With GGA-PBEsol, we obtain for Se substituting for Br in Cs2PbGeBr6 (Fm-3m) (16.7% Se) a computed widest gap in the density of states around EF of 0.611 eV and a computed HOMO-LUMO gap of 0.000 eV.